First-principles data

Task: estimate the r²SCAN result for migration of the P interstitial in hexagonal Ti in P6_3/mmc (2D migration within the (001) plane, highest saddle point, P with 6 Ti neighbours, host Ti relaxed off-site).
Answer: partial charge on phosphorus from Bader analysis -2.09 e and Bader atomic volume of phosphorus 22.0 Å3

Task: estimate the r2SCAN on r2SCAN+rVV10 geometries result for a surface P atom (bonded to 3 In, and to Mo of the adsorbate; 0.3 Å below the adsorbate-free surface's top heavy atom) beside intact adsorbed MoF6 on bare (110) face of InP (surface coverage 0.68 nm⁻²).
Answer: net Bader charge of the phosphorus atom in the ground state -0.73 e and net Bader charge of the core-ionized phosphorus atom, core-hole charge included -0.83 e

Task: estimate the r²SCAN result for the V_P-Si_Ga complex in Ga1 P1 (charge state 0) (remark: the vacancy's electrons may be shared out unevenly).
Answer: P Bader charge averaged over 4 atoms located 4.0 Å from the center of the defect -0.79 e, net atomic charge from Bader analysis for one P atom 4.8 Å from the center of the defect -0.79 e, net atomic charge from Bader analysis for one Ga atom 4.9 Å from the center of the defect 0.79 e and net atomic charge from Bader analysis for one Ga atom 5.6 Å from the center of the defect 0.79 e

Q: What does r²SCAN give for migration of the P interstitial in tetragonal Al1 N2 Ti1 in I4_1/amd (at the highest saddle of 3D diffusion from the kick-out minimum (P in the N site), P with 2 N, 1 Al and 1 Ti nearest neighbours, displaced Al host atoms)?
A: The partial charge on phosphorus from Bader analysis is 0.19 e and the Bader atomic volume of phosphorus is 10.7 Å3.

Task: estimate the r²SCAN result for migration of the P interstitial in hexagonal Al1 C1 Ti2 in P6_3/mmc (at the highest saddle for in-plane diffusion in (001), P coordinated by 3 Al and 2 Ti, host Al displaced off lattice sites).
Answer: partial charge on phosphorus from Bader analysis -1.98 e and Bader atomic volume of phosphorus 25.4 Å3